Simulation summary

cubic Ca3SiO (Pm-3m) by r²SCAN shifted to the HSE06 gap => direct absorption at 589 nm 26 per μm, efficiency of an ideal solar cell 0.5 μm thick by direct absorption 12.6 %
cubic CuIn5S8 (F-43m) by r²SCAN shifted to the HSE06 gap => direct absorption at 589 nm 1.3 per μm, efficiency of an ideal solar cell 0.5 μm thick by direct absorption 20.8 %
lacunar spinel AlMo4S8 (F-43m) by r²SCAN shifted to the HSE06 gap => direct absorption at 589 nm 9.5 per μm, efficiency of an ideal solar cell 0.5 μm thick by direct absorption 21.3 %
cubic LiTiPdGa (F-43m) by r²SCAN shifted to the HSE06 gap => direct absorption at 589 nm 95 per μm, efficiency of an ideal solar cell 0.5 μm thick by direct absorption 17.7 %
LiScPtSi (F-43m) by r²SCAN shifted to the HSE06 gap => direct absorption at 589 nm 19 per μm, efficiency of an ideal solar cell 0.5 μm thick by direct absorption 16.3 %
cubic CdS (cadmium sulfide) (Pm-3n) by r²SCAN+rVV10 shifted to the HSE06 gap => direct absorption at 589 nm 0.00 per μm, efficiency of an ideal solar cell 0.5 μm thick by direct absorption 15.2 %
cubic CaCu3O4 (Pm-3n) by r²SCAN shifted to the HSE06 gap => direct absorption at 589 nm 0.00 per μm, efficiency of an ideal solar cell 0.5 μm thick by direct absorption 6.1 %
cubic ZrIrBi (F-43m) by r²SCAN shifted to the HSE06 gap with spin–orbit coupling => direct absorption at 589 nm 11 per μm, efficiency of an ideal solar cell 0.5 μm thick by direct absorption 23.5 %
cubic K2Pb2S3 (I2_13) by r²SCAN shifted to the HSE06 gap with spin–orbit coupling => direct absorption at 589 nm 9.5 per μm, efficiency of an ideal solar cell 0.5 μm thick by direct absorption 27.8 %
Cs4CaGe3Br12 (Im-3m) by r²SCAN+rVV10 shifted to the HSE06 gap => direct absorption at 589 nm 0.00 per μm, efficiency of an ideal solar cell 0.5 μm thick by direct absorption 19.2 %
Fr2HgSe (Fm-3m) by r²SCAN+rVV10 shifted to the HSE06 gap => direct absorption at 589 nm 0.00 per μm, efficiency of an ideal solar cell 0.5 μm thick by direct absorption 11.4 %
cubic Rb4CaU3S12 (Im-3m) by r²SCAN shifted to the HSE06 gap with spin–orbit coupling => direct absorption at 589 nm 23 per μm, efficiency of an ideal solar cell 0.5 μm thick by direct absorption 29.5 %